formula	case	functional	remark	result
amorphous In-Ga-Zn oxide (In:Ga:Zn = 1:3:6)	Zn atom (bonded to 3 O and 1 H; to 4 O without the defect; 1.74 Å from the defect) at an O vacancy holding one H (charge +1; as H on metal; the missing O was bonded to 1 Ga and 3 Zn; nearest metals Zn at 1.8 Å, Zn at 1.9 Å, Zn at 2.3 Å, Ga at 2.8 Å and Zn at 3.3 Å)	LAK on r²SCAN geometries	such values missed their lab check; a learned potential made the glass	nuclear quadrupole coupling constant C_Q of ⁶⁷Zn -15.3 MHz
amorphous In-Ga-Zn oxide (In:Ga:Zn = 2:1:1)	O atom (bonded to 3 In and 1 Ga; 2.91 Å from the defect) at interstitial H (charge -1; as a hydroxyl; nearest metals Zn at 2.4 Å, Ga at 2.9 Å, In at 2.9 Å, In at 2.9 Å and In at 3.0 Å)	LAK on r²SCAN geometries	such values missed their lab check; a learned potential made the glass; it may ionize in a larger cell; metals trap two of the electrons, and in HSE06 such forms are almost never as stable as charge +1	C_Q(¹⁷O) 1.76 MHz
amorphous HfO2 with 6.7 OH per nm²	tricarbonyl(trimethylenemethane)ruthenium adsorbed on a full inhibitor layer of acetylacetone (enol) (bound by Hacac + OH* → C5H7O2* + H2O; 3.3 per nm²), 1.19 nm² cell	HSE06-D3(BJ)//r²SCAN+rVV10	not checked against measurements; one patch of a glass that a learned potential made	E_ads of the molecule (negative = bound) -0.58 eV
interstitial O2 in amorphous InGaZnO_x (In:Ga:Zn = 3:1:1)	void-adjacent site, q = 0 geometry: triplet O2, d(O–In) = 2.59 Å, no metal bond on the second O	HSE06 (relaxed in HSE06)	a learned potential made the glass; not checked against measurements, and a related check on crystals missed; one site in one model; includes a lasting rearrangement of the glass	transition level ε(-2/0) measured down from the CBM 0.38 eV; transition level ε(-1/0) measured down from the CBM 0.58 eV; transition level ε(-2/-1) measured down from the CBM 0.19 eV
Al incorporated on an interfacial Ru lattice site in a commensurate RuAl(110)/Ti(0001) heterostructure	one antisite atom per 1.26 nm², matched at 10:18 surface cells, rotated by 5.3°, Ti strained by -2.2% and -4.2%	GGA-PBEsol	not checked against measurements; an idealized interface, with no sites tried inside the Ti; a lower structure may exist; a lower, rearranged form isn't counted	solute binding energy at the most stable site relative to a substitutional site in bulk RuAl, negative if bound 0.05 eV
SiHCl3 adsorbed on Mo(110)	-	detailed balance with unit sticking on rev-vdW-DF2	this method missed its lab check on binding energies; some starts fell apart, so it may be short-lived	base-10 logarithm of the desorption rate constant in s⁻¹ at 200 °C 10.2; base-10 logarithm of the desorption rate constant in s⁻¹ at 300 °C 11.2; base-10 logarithm of the desorption rate constant in s⁻¹ at 400 °C 11.8
amorphous-phase In2O3	O atom (bonded to 4 In; 2.92 Å from the defect) at an O vacancy (charge +2; the missing O was bonded to 4 In; nearest metals In at 2.0 Å, In at 2.4 Å, In at 2.5 Å, In at 2.7 Å and In at 3.2 Å)	LAK on r²SCAN geometries	such values missed their lab check; a learned potential made the glass; includes a lasting rearrangement of the glass	C_Q(¹⁷O) 2.42 MHz
[Ba(C2O4)(H2O)8] dissolved in water	tricapped trigonal prismatic, singlet, ligand bound by 1 carboxyl O; ligand, in any protonation state: oxalate	ωB97M-V/SMD//B3LYP-D4 with no outer waters	-	HOMO level -9.205 eV; energy of the lowest unoccupied molecular orbital (which may be diffuse) 0.304 eV; continuum-model energy of solvation -412.6 kJ mol⁻¹; dipole magnitude 38.58 D